Simulation summary

[r²SCAN+rVV10//rev-vdW-DF2] the reaction Si2H6* + F* → SiH3SiH2* + HF* on Mo(110) precovered with 7.1 F per nm², 1.12 nm² cell (remark: the same calculation in rev-vdW-DF2 missed its lab check on clean surfaces' barriers; the layer rearranges into a higher form than its reference, and a lower one may exist; an adsorbate has partly split; an adsorbed state may be short-lived; it may split as it lands; the barrier may be far too high, as the path may not begin at the reactant's lowest pose): reaction barrier referenced to the separately adsorbed reactants = 3.04 eV
[rev-vdW-DF2] the reaction Cu(CH3N(CH3)CH2C(CH3)O)(dmap)* → Cu(dmap)* + CH3N(CH3)CH2C(CH3)O* on Al/Cu-terminated η2-CuAl(001) (axes b < c < a), dmap: 1-dimethylamino-2-propoxide (remark: the saddle has no imaginary mode on a rigid slab): Cu-N bond length in the transition state (breaking bond) = 2.76 Å, net Bader charge of the adsorbate at the transition state = -2.05 e, ZPE correction to E_a,fwd = -0.02 eV
[RPBE-D3(0) on r²SCAN+rVV10 geometries] one N atom on freestanding graphene with an SW defect (remark: r2SCAN+rVV10 missed the one such barrier measured; bonds of the sheet break open; a trap on the path costs more to leave; only between two bound sites, not for getting free; leaving the opening costs more; partly strain, at r2SCAN+rVV10's lattice constant): through-sheet diffusion barrier measured from the landing position = 1.47 eV
[ωB97M-V/SMD//B3LYP-D4] IM2 in aqueous HF2⁻/NH4⁺ cleavage of the Si–Ge bond of the SiGe model cluster Si(GeH3)2(OH)–GeH3, 3 further explicit waters, etchant at 1 mol/L, its parts already together, associative path; at this point: with the bond broken and a new group on the center: net atomic charge of the silicon centre from intrinsic atomic orbitals = 1.17 e, IAO charge q(Ge) of the leaving atom = -0.35 e, Si–F Wiberg index for the newly created bond = 0.59
[PBEsol ΔSCF on r²SCAN+rVV10 geometries] pristine rhodium (111) substrate, surface Rh atom (bonded to H and 9 Rh, and to Si of the adsorbate; 0.1 Å above the adsorbate-free surface's top heavy atom; one of 2 alike) beside intact adsorbed SiH2, coverage 1.01 per nm² (remark: its lab check passed, but had no case like this; partly dissociated, with a bond stretched by over 18%; at best metastable, as a reacted form is lower): E_B(Rh 3d5/2) (E_F = 0, calibrated to one experimental line) = 307.19 eV, Rh 3d5/2 core-level shift with respect to the substrate line = -0.03 eV
[r²SCAN molecular dynamics] Si(111), with one H on each top Si atom, then modified (added HCl: 2.6 per nm²), recoil ejection of Cl from the surface, kick along the outward normal to the Cl atom, which has 1 Cl-Si bond to the surface and is outermost, 1.15 nm² cell at 0 K, one trajectory after a recoil of 3.997 eV, the departing fragment being the kicked atoms with any ligands that hung on them, less any that have broken away: inward force on the departing fragment at 12.9 fs = 1.74 eV/Å, inward force on the departing fragment at 23.67 fs = 2.24 eV/Å, inward force on the departing fragment at 39.07 fs = 2.47 eV/Å, inward force on the departing fragment at 65.47 fs = 0.51 eV/Å, inward force on the departing fragment at 98.47 fs = 1.59 eV/Å, inward force on the departing fragment at 212.87 fs = -1.47 eV/Å
[rev-vdW-DF2//r²SCAN+rVV10] β-Si3N4(0001) terminated with 6.0 NH2 and 6.0 NH groups per nm², reaction N-ZrCl3* + NH3 + NH3 → N-ZrCl2(NH2)* + NH3·HCl (co-reactant's ligand exchange; following N-H* + ZrCl4 → N-ZrCl3* + HCl; the grafted Zr is bonded to one N and three NH2 of the surface), 1.50 nm² cell (remark: not checked against measurements): pre-reaction co-adsorption energy of both molecules, negative for binding = -0.87 eV, reaction energy ΔE, separated reactants → adsorbed products (before desorption) = -0.35 eV
[r²SCAN-D4//ωB97X-D3(BJ)] gas-phase dissociation Sc(iPr)Cl2 → Sc(iPr)Cl + Cl (remark: not checked against measurements): energy required to break the bond at T = 0 K = 5.40 eV
[r²SCAN+rVV10] Si0.5Ge0.5(100)-2×1 with one F saturating the dangling bond of each dimer atom, etch step (*Ge)(*Si)GeF2 + H(g) → (*Si)GeHF2 + *Ge• (H• breaking the Ge-Ge back bond; once the site has reacted with 1 F2), at a site with one Ge that starts bonded to F at 1.72, F at 1.78, Si at 2.40 and Ge at 2.43 Å, whose 2.43 Å bond breaks, 1.22 nm² cell (remark: one random arrangement of the alloy): Δμ_⊥ per cell (initial surface → adsorbed products, outward positive) = 0.05 e Å
[r²SCAN on HSE06 geometries] cubic indium sesquioxide, O_i-Mo_In associate, charge 0, spin 1/2, on the In site with 6 O at a mean 2.19 Å, about C1 symmetry, nucleus: In with 6 O at 2.09 to 2.20 Å, 3.89 Å from the atom with the most spin (remark: the isotropic part lacks core polarization): A_iso(¹¹⁵In) = 94.6 MHz, ¹¹⁵In anisotropic HF coupling A_aniso (A∥ = A_iso + 2A_aniso) = 2.30 MHz
[optB88-vdW//rev-vdW-DF2] bond scission in Si2H6* yielding SiH3SiH2* + H* on Si-terminated TiSi(210) (axes chosen so that b < c < a) (remark: the same calculation in rev-vdW-DF2 missed its lab check; the barrier may be far too high, as the path may not begin at the reactant's lowest pose; no saddle, as the path falls straight to the products): top of the proposed energy profile, with the gas-phase reactant as the zero of energy = -1.36 eV
[r²SCAN on r²SCAN+rVV10 geometries] pristine tungsten (110) substrate, F atom (in F4W; bonded to W) of the adsorbed product of the step WF5* → WF4* + F* (earlier: WF6 dissociates at its bond to F), coverage 0.88 per nm² (remark: the product may have lower forms): Q_Bader of F (ground state) = -0.62 e, Bader charge of F with the core hole (hole charge included) = 0.01 e, increase in the adsorbate's Bader electron population with the core hole (an overestimate of the charge transfer) = 0.79